Within r²SCAN, Cr₄O₇ (space group P-1, No. 2) is found to have a density of 5.00 g/cm³, an energy above competing phases of 10 meV/atom, a cohesive energy of 5.36 eV/atom and a states at Fermi level of 0.30 per eV per atom.

Within r²SCAN+U, dimolybdenum trioxide (space group R-3c, No. 167) is found to have a density of 6.62 g/cm³.

Nb₃N₂ (space group C2/m, No. 12) was studied in GGA-PBEsol, where its density equals 8.40 g/cm³ and its states at Fermi level equals 0.35 per eV per atom.

Within r²SCAN, CdFeO3 (space group Pnma) is found to have a density of 6.88 g/cm³, an energy above competing phases of 16 meV/atom, a cohesive energy of 4.20 eV/atom and a states at Fermi level of 0.08 per eV per atom.